Computed values

compound & symmetry & case & functional & remark & result \\
\hline
Ba$_2$BiLiTe & P6$_3$/mmc & - & hybrid DFT (HSE06) & - & calculated band gap 1.33 eV \\
Ga$_7$Sn$_8$Ti$_{20}$ & C2/m & - & DFT (r2SCAN) & the magnetic order is undecided & maximum local magnetic moment 0.60 μ_B; magnetization 0.13 T; absolute value of the spin polarization at E$_F$ 9 %; lowest energy among non-FM spin configurations, referenced to FM 3 meV per magnetic atom \\
SrZnO2 & Pnma & - & DFT (r2SCAN) & - & high-frequency dielectric constant ε$_∞$ (r2SCAN) 3.88 \\
O$_3$Sn$_2$Sr & Pcca & - & r²SCAN+rVV10 & - & formation enthalpy -2.00 eV per atom \\
Rh3Pd4As10P4 & P21/c & (100) surface, slab: large & DFT (r2SCAN) & - & meta-GGA (r2SCAN) adsorption energy for *H -0.40 eV; meta-GGA (r2SCAN) adsorption energy for *S -0.17 eV; r2SCAN adsorption energy of H relative to that of S -0.23 eV \\
I-copper tungsten sulfide (001) surface & - & - & DFT (r2SCAN) & - & surface formation energy 0.05 J m-2 \\
AgCu$_3$O$_4$ (110) surface & Cmmm & - & DFT (r2SCAN) & - & meta-GGA (r2SCAN) adsorption energy for *F 0.31 eV \\
La2NdCuAl2O9 & Imma & - & hybrid DFT (HSE06) & 4f levels left out & calculated band gap 2.18 eV \\
SbSeU (001) surface & P4/nmm & - & DFT (r2SCAN) & on (001), next to Se and U & energy barrier for dissociating gaseous H$_2$ on the surface (r²SCAN) 1.69 eV; DFT-r2SCAN transition-state energy for bond cleavage in H$_2$ 1.69 eV; adsorption energy ΔE$_{ads}$ of H$_2$ dissociated into neighboring fragments, calculated with r2SCAN 1.58 eV \\
CdLi$_4$Se$_4$Si$_2$Te$_3$ & C2 & - & r²SCAN+rVV10 & - & theoretical density 4.11 g/cm^3; energy relative to the most stable decomposition products 17 meV per atom; cohesive energy 3.37 eV per atom \\
Mo$_2$O$_{15}$W$_3$ & Pnma & - & r²SCAN+rVV10 & - & calculated band gap 1.87 eV \\
Cl$_6$MgSr$_2$ & P-3 & - & r²SCAN+rVV10 & - & calculated smallest valence-to-conduction band separation at the same k-point 5.90 eV \\